Calculated properties

Calculations on a film of Ta2AlC on 6H-SiC (000-1) with r2SCAN with HSE06 band edges (remark: this method failed its lab check) yield an electron barrier of 0.10 eV and a hole barrier of 2.81 eV.
Calculations on Ge substituting for Si at the Ti5Si3(10-11)/Si(001) interface (0.56×10¹⁴ cm⁻²) with r²SCAN (remark: an idealized interface; this method failed its lab check) yield a shift of the electron barrier (doped less clean) of 0.00 eV.
With r2SCAN+rVV10 with HSE06 band edges, we obtain for the tetragonal NbPd3 (001)/monoclinic ZnAs2 (100) interface (remark: this method failed a lab check: a barrier's change between two metals on one substrate) an electron barrier of 0.28 eV and a hole barrier of 0.60 eV.
Calculations on the In2Se3-tet/GaGeTe vdW heterojunction with HSE06 with r2SCAN's spin-orbit shift yield a calculated lower sheet's gap of 1.585 eV and a calculated upper sheet's gap of 1.504 eV.
Calculations on VIr on F-terminated diamond(110) with r²SCAN yield an interface energy of -1.86 J/m².
Calculations on a cubic ZrO2 (111)/SnS2 monolayer junction with r2SCAN+rVV10 (remark: this method missed its lab check) yield an electronic permittivity of the film along the normal of 5.34.
With r²SCAN, we obtain for Al substituting for Si at the MoSi2(110)/Si(111) interface (1.95×10¹⁴ cm⁻²) (remark: an idealized interface; this method failed its lab check) a shift of the electron barrier (doped less clean) of 0.16 eV.
Calculations on a tetragonal MoO2 (101)/monoclinic Nb2O5 (100) junction with r2SCAN+rVV10 yield a shortest distance across of 2.06 Å and an interface dipole of -1.84 eV.
Calculations on Ba (110)/orthorhombic perovskite-type LaScO3 (100) with r2SCAN+rVV10 (remark: this method failed a lab check: a work of adhesion's change between two substrates) yield a work of separation of 0.88 J/m², a work of adhesion (at most twice the metal's surface energy) of 0.80 J/m² and a contact angle of 0 degrees.
Calculations on GaN with an a-Zn0.6Si0.4O1.4 overlayer with r2SCAN with hybrid band edges (remark: a learned potential made the glass; this method failed a lab check: barrier for electrons) yield an electron barrier of 1.515 eV.
Calculations on phase III KNO3 (11-20) on top of cubic Na2Se (111) with r2SCAN+rVV10 with HSE06 band edges yield a valence offset (film less substrate) of -3.12 eV and a conduction offset (film less substrate) of -1.02 eV.
With r2SCAN+rVV10, we obtain for monolayer MoTe2 on Ta2Se a unrelaxed work of separation of 0.356 J/m², a spacing of 3.496 Å, a work function of the contact of 3.785 eV and a change of vacuum level on adding the sheet of 0.226 eV.